First-principles data

Crystal; Symmetry; Theory; Result
Eu4Bi2O; I4/mmm; r2SCAN+rVV10; "Eu 5d PDOS per atom integrated over occupied states 1.3; europium 5d band centre (filled states only, Fermi level at zero) -3.14 eV; Eu 4f PDOS per atom integrated over occupied states 6.9; europium 4f band centre (filled states only, Fermi level at zero) -0.47 eV; Bi 6s PDOS per atom integrated over occupied states 1.5; bismuth 6s band centre (filled states only, Fermi level at zero) -10.87 eV"
BaCa₂Pt₂; I4/mmm; r2SCAN meta-GGA; "Ba 5p PDOS per atom integrated over occupied states 6.0; barium 5p band centre (filled states only, Fermi level at zero) -14.14 eV; Pt 5d PDOS per atom integrated over occupied states 9.5; platinum 5d band centre (filled states only, Fermi level at zero) -2.88 eV"
Pd7PtAg4; P-1; r2SCAN meta-GGA; "Pd 4d PDOS per atom integrated over occupied states 9.4; palladium 4d band centre (filled states only, Fermi level at zero) -2.16 eV; Pt 5d PDOS per atom integrated over occupied states 9.0; platinum 5d band centre (filled states only, Fermi level at zero) -2.64 eV; Ag 4d PDOS per atom integrated over occupied states 9.8; silver 4d band centre (filled states only, Fermi level at zero) -4.19 eV"
Ba₆Y₂Ga₄O₁₅; P2/c; r2SCAN meta-GGA; "Ga 4p PDOS per atom integrated over occupied states 0.8; VBM-referenced center of mass of the occupied Ga 4p partial DOS -2.50 eV; O 2p PDOS per atom integrated over occupied states 5.1; VBM-referenced center of mass of the occupied O 2p partial DOS -1.27 eV"
ZrCoIn; P6̄2m; r2SCAN meta-GGA; "In 5p PDOS per atom integrated over occupied states 2.4; indium 5p band centre (filled states only, Fermi level at zero) -2.71 eV"
Fr₂Pd₃NpS₆; Fmmm; r2SCAN+rVV10; "Pd 4d PDOS per atom integrated over occupied states 8.8; VBM-referenced center of mass of the occupied Pd 4d partial DOS -2.48 eV; Np 6d PDOS per atom integrated over occupied states 2.5; Np 5f PDOS per atom integrated over occupied states 3.9; VBM-referenced center of mass of the occupied Np 5f partial DOS -0.65 eV; S 3p PDOS per atom integrated over occupied states 4.6"
C₂₀H₂₀Br₂CuN₄O₄; P1̄; r2SCAN+rVV10; "N 2p PDOS per atom integrated over occupied states 3.0; VBM-referenced center of mass of the occupied N 2p partial DOS -6.87 eV; H 1s PDOS per atom integrated over occupied states 0.7; VBM-referenced center of mass of the occupied H 1s partial DOS -6.34 eV; Cu 3d PDOS per atom integrated over occupied states 9.3; VBM-referenced center of mass of the occupied Cu 3d partial DOS -2.20 eV"
Ca₂PdSn₃; Cm; r2SCAN meta-GGA; "Pd 4d PDOS per atom integrated over occupied states 9.5; palladium 4d band centre (filled states only, Fermi level at zero) -3.28 eV; Sn 5s PDOS per atom integrated over occupied states 1.6; tin 5s band centre (filled states only, Fermi level at zero) -7.59 eV; Sn 5p PDOS per atom integrated over occupied states 3.1; tin 5p band centre (filled states only, Fermi level at zero) -2.88 eV"
PbFeNpO₆; P3̄1c; r2SCAN+U; "Np 6d PDOS per atom integrated over occupied states 1.7; VBM-referenced center of mass of the occupied Np 6d partial DOS -4.17 eV; Np 5f PDOS per atom integrated over occupied states 3.5; VBM-referenced center of mass of the occupied Np 5f partial DOS -2.61 eV; O 2p PDOS per atom integrated over occupied states 4.7; VBM-referenced center of mass of the occupied O 2p partial DOS -2.90 eV"
Y₆Si₂AsS₃; C2/m; r2SCAN meta-GGA; "Y 4d PDOS per atom integrated over occupied states 2.0; Si 3p PDOS per atom integrated over occupied states 3.2; silicon 3p band centre (filled states only, Fermi level at zero) -1.67 eV; As 4s PDOS per atom integrated over occupied states 1.5; arsenic 4s band centre (filled states only, Fermi level at zero) -11.11 eV; As 4p PDOS per atom integrated over occupied states 3.9"
Sc₆Pd₅Si; Cmmm; r2SCAN meta-GGA; "Sc 3d PDOS per atom integrated over occupied states 1.8; scandium 3d band centre (filled states only, Fermi level at zero) -2.40 eV; Pd 4d PDOS per atom integrated over occupied states 9.3; palladium 4d band centre (filled states only, Fermi level at zero) -3.63 eV; Si 3p PDOS per atom integrated over occupied states 3.4; silicon 3p band centre (filled states only, Fermi level at zero) -2.81 eV"
SrScZn4; P6/mmm; r2SCAN meta-GGA; "Sc 3d PDOS per atom integrated over occupied states 2.4; scandium 3d band centre (filled states only, Fermi level at zero) -1.58 eV; Zn 3d PDOS per atom integrated over occupied states 10; zinc 3d band centre (filled states only, Fermi level at zero) -7.23 eV"
Mg₁₄TiVO₁₆; Pmmm; r2SCAN+U; "Ti 3d PDOS per atom integrated over occupied states 2.7; VBM-referenced center of mass of the occupied Ti 3d partial DOS -1.88 eV; V 3d PDOS per atom integrated over occupied states 3.6; VBM-referenced center of mass of the occupied V 3d partial DOS -2.14 eV; O 2p PDOS per atom integrated over occupied states 5.5; VBM-referenced center of mass of the occupied O 2p partial DOS -5.98 eV"
Hf₂TlC; P6₃/mmc; r2SCAN meta-GGA; "Hf 5d PDOS per atom integrated over occupied states 2.9; Tl 6s PDOS per atom integrated over occupied states 1.3; thallium 6s band centre (filled states only, Fermi level at zero) -6.62 eV; Tl 6p PDOS per atom integrated over occupied states 2.2; thallium 6p band centre (filled states only, Fermi level at zero) -2.58 eV; C 2p PDOS per atom integrated over occupied states 3.3"
VO2; I4/m; r2SCAN+U; "V 3d PDOS per atom integrated over occupied states 2.9; VBM-referenced center of mass of the occupied V 3d partial DOS -3.58 eV; O 2p PDOS per atom integrated over occupied states 4.8; VBM-referenced center of mass of the occupied O 2p partial DOS -3.94 eV"
LaRh; Pnma; r2SCAN meta-GGA; "La 5d PDOS per atom integrated over occupied states 2.1; lanthanum 5d band centre (filled states only, Fermi level at zero) -2.12 eV; La 4f PDOS per atom integrated over occupied states 0.2; lanthanum 4f band centre (filled states only, Fermi level at zero) -1.71 eV; Rh 4d PDOS per atom integrated over occupied states 8.4; rhodium 4d band centre (filled states only, Fermi level at zero) -2.10 eV"
LaCoB; P4/nmm; r2SCAN+rVV10; "La 5d PDOS per atom integrated over occupied states 2.2; lanthanum 5d band centre (filled states only, Fermi level at zero) -1.86 eV; La 4f PDOS per atom integrated over occupied states 0.2; lanthanum 4f band centre (filled states only, Fermi level at zero) -1.65 eV; Co 3d PDOS per atom integrated over occupied states 7.8; cobalt 3d band centre (filled states only, Fermi level at zero) -2.27 eV"
LaMgNiZn₂; Imm2; r2SCAN meta-GGA; "Zn 3d PDOS per atom integrated over occupied states 10; zinc 3d band centre (filled states only, Fermi level at zero) -7.38 eV"
Ba₃Sr₂Si₂N₆; C2/c; r2SCAN meta-GGA; "Ba 5p PDOS per atom integrated over occupied states 5.9; VBM-referenced center of mass of the occupied Ba 5p partial DOS -12.43 eV; Si 3p PDOS per atom integrated over occupied states 1.2; VBM-referenced center of mass of the occupied Si 3p partial DOS -3.54 eV; N 2p PDOS per atom integrated over occupied states 4.6; VBM-referenced center of mass of the occupied N 2p partial DOS -1.83 eV"
C₁₀H₈Br₂Cl₂CuN₂; P2₁/c; r2SCAN+rVV10; "C 2p PDOS per atom integrated over occupied states 2.8; VBM-referenced center of mass of the occupied C 2p partial DOS -5.68 eV; Br 4p PDOS per atom integrated over occupied states 4.9; VBM-referenced center of mass of the occupied Br 4p partial DOS -3.00 eV; Cl 3p PDOS per atom integrated over occupied states 5.6; VBM-referenced center of mass of the occupied Cl 3p partial DOS -1.67 eV"
spinel LiCrGeO₄; Imma; r2SCAN+U; "O 2p PDOS per atom integrated over occupied states 5.0; VBM-referenced center of mass of the occupied O 2p partial DOS -3.45 eV"
Ca₈Mg₂Pd; C2/m; r2SCAN meta-GGA; "Pd 4d PDOS per atom integrated over occupied states 9.7; palladium 4d band centre (filled states only, Fermi level at zero) -2.98 eV"
EuAuSb; P6₃/mmc; r2SCAN+rVV10; "Eu 5d PDOS per atom integrated over occupied states 1.6; Eu 4f PDOS per atom integrated over occupied states 6.9; europium 4f band centre (filled states only, Fermi level at zero) -0.41 eV; Au 5d PDOS per atom integrated over occupied states 9.6; gold 5d band centre (filled states only, Fermi level at zero) -5.37 eV; Sb 5s PDOS per atom integrated over occupied states 1.5"
SmPdTl; P-62m; r2SCAN meta-GGA; "Tl 6p PDOS per atom integrated over occupied states 2.1; thallium 6p band centre (filled states only, Fermi level at zero) -2.14 eV"